Calculated properties

| compound | symmetry | system | theory | d_min(Pb–S), q = 0 [Å] | off-center displacement of Pb (charge state 0) [Å] | d_min(Pb–S), q = -1 [Å] | off-center displacement of Pb (charge state -1) [Å] | d_min(Pb–S), q = -2 [Å] | off-center displacement of Pb (charge state -2) [Å] |
|---|---|---|---|---|---|---|---|---|---|
| molybdenite (molybdenum disulfide) | P6₃/mmc, No. 194 | Pb dopant on a Mo site (Pb(Mo)) | HSE06 | 2.58 | 0.05 | 2.56 | 0.07 | 2.56 | 0.08 |